Compound, Theory, Shortest nearest-neighbour distance across the interface [Å], Interface dipole [eV]
R-3 MgPdF₆ (01-12) with a P6/mmm SrPd₅ (11-21) overlayer, r2SCAN+rVV10, 2.05, -3.33
Pm-3m NiAl(110) on Pmn21 Cu3AsS4(010), r2SCAN+rVV10, 2.20, -0.22